1. interstitial H near the polar-face SiO2/4H-SiC interfaces, model 3, 5.0 Å inside the a-SiO2 layer from interface 1, the (0001) Si face of 4H-SiC, 1 O bonding in the +1 charge state, 1 Si in the -1 charge state: TASK (remark: one site in one model; a metastable level in HSE06; the same calculation in HSE06 missed its lab check) transition level above valence band of 4H-SiC (+1/0) 1.98 eV, transition level above valence band of 4H-SiC (0/-1) 1.30 eV
2. reaction CH2CCH* + O* → CHCCH* + OH* on the Rh(100) surface: r2SCAN+rVV10//rev-vdW-DF2 (remark: not checked against measurements) reaction energy (each species adsorbed separately) 0.16 eV
3. 3-atom Ru cluster adsorbed on H-passivated Ge(100)-2×1, one H bonded to every dimer atom, putative global minimum, including any reaction with the surface: PBEsol (remark: the same calculation in r2SCAN+rVV10 missed its lab check; it reacts with the surface, and a lower structure may well be missing) binding energy per atom against isolated adatoms (positive if bound) 0.37 eV
4. amorphous In-Ga oxide (In:Ga = 1:1), In atom (bonded to 4 O; to 5 O without the defect; 2.47 Å from the defect) at an O vacancy (charge +2; the missing O was bonded to 1 In and 2 Ga; nearest metals Ga at 2.2 Å, Ga at 2.3 Å, In at 2.5 Å, Ga at 2.8 Å and Ga at 3.6 Å): r²SCAN (remark: such values missed their lab check, which had only other elements; a learned potential made the glass) quadrupole coupling C_Q of ¹¹⁵In -145 MHz, field-gradient asymmetry η 0.54
5. carbon-bridged OSG (SiCOH) with bridging CH2:O = 1:3 (model Si32C16O48H32), reaction Si-C + HBr → Si-Br + H-C of one molecule with one Si-C bond, in the reacted structure, from one site chosen for its low-lying saddle point, scissile bond 1.87 Å, target Si with a first shell of 2 O and 2 C, leaving C with 2 H and 2 Si at 108°, 108° and 120° to the scissile bond: r2SCAN+rVV10 (remark: the glass is a bond-switching model) Bader charge of the attacked Si 3.00 e, Bader charge of the leaving C -0.76 e, Bader charge of the molecule's Br -0.70 e, Bader charge of the transferred H 0.05 e
6. hafnia in Pca21, #29, yttrium dopant on a hafnium site complexed with a silicon dopant on a hafnium site (Y_Hf–Si_Hf), charge 0, spin 1/2, about C1 symmetry, nucleus: Hf with 7 O at 1.99 to 2.24 Å, 1.99 Å from the atom with the most spin: HSE06 (remark: a lower, rearranged state exists; the electron may be partly the host's own; the isotropic part lacks core polarization) principal ¹⁷⁷Hf hyperfine value (smallest in size) -22.4 MHz, principal ¹⁷⁷Hf hyperfine value (middle in size) -23.8 MHz, principal ¹⁷⁷Hf hyperfine value (largest in size) -25.1 MHz
7. niobium (110) surface, bare before adsorption, with 9.8 × 10¹⁴ F atoms/cm² adsorbed, reaction F(g) → F(surface), 0.92 nm^2 surface supercell: RPBE//r2SCAN+rVV10 (remark: r2SCAN+rVV10 missed its lab check) mean reaction energy (from zero up to this coverage) -5.35 eV
8. tantalum carbide in Fm-3m, #225, freestanding 1.34-nm-thick (100)-oriented thin film, 6 atomic layers thick, [011] transport direction, T = 300 K: PBEsol + non-self-consistent spin-orbit coupling on rescaled r2SCAN geometries (remark: not checked against measurements) ballistic conductance per width (Fermi level shifted by -0.2 eV) 15.2 G₀/nm, ballistic conductance per width (Fermi level shifted by -0.1 eV) 15.9 G₀/nm, ballistic conductance per width (Fermi level shifted by +0.1 eV) 16.6 G₀/nm, ballistic conductance per width (Fermi level shifted by +0.2 eV) 17.7 G₀/nm